DFT results

crystal	theory	remark	result
amorphous 90.5In2O3-9.5SnO2 (mol%)	r2SCAN+rVV10	a learned potential made the glass	density ρ 6.89 g/cm^3
amorphous Sn69Zn31 oxide	r2SCAN+rVV10	a learned potential made the glass	density ρ 6.31 g/cm^3
amorphous Ge19Ga11Te58Se12	r2SCAN+rVV10	a learned potential made the glass	density ρ 5.26 g/cm^3
amorphous Co75B20W5	r²SCAN	a learned potential made the glass	density ρ 9.23 g/cm^3
amorphous 49.6TiO2-23.3Bi2O3-18Ta2O5-9La2O3 (mol%)	r2SCAN+rVV10	a learned potential made the glass	density ρ 7.056 g/cm^3; tensile modulus 90.053 GPa; average number of nearest neighbors per cation 5.877; average bond distance 2.154 Å; E_form -2.794 eV per atom
amorphous Al64B23Si13 oxide	r2SCAN+rVV10	a learned potential made the glass	density ρ 2.776 g/cm^3; tensile modulus 117.751 GPa; average number of nearest neighbors per cation 4.167; average bond distance 1.708 Å; E_form -3.005 eV per atom
amorphous Sb23Si6Se63.9S7.1	a learned potential	-	density ρ 4.562 g/cm^3; atomic number density 33.329 atoms/nm³
amorphous 81HfO2·19ZrO2	r2SCAN+rVV10	a learned potential made the glass	density ρ 8.666 g/cm^3; tensile modulus 148.603 GPa; average number of nearest neighbors per cation 6.495; average bond distance 2.113 Å; E_form -3.705 eV per atom
amorphous 83SiO2-14B2O3-2.9P2O5 (mol%)	r2SCAN+rVV10	a learned potential made the glass; the cells have voids	density ρ 2.12 g/cm^3
amorphous 59Ta2O5-22Y2O3-19Al2O3 (mol%)	r2SCAN+rVV10	a learned potential made the glass	density ρ 6.72 g/cm^3
amorphous 95SiO2-5TiO2 (mol%)	r2SCAN+rVV10	a learned potential made the glass; the cells have voids	density ρ 2.24 g/cm^3
amorphous Zr94Sc6 oxide	r2SCAN+rVV10	a learned potential made the glass	density ρ 5.43 g/cm^3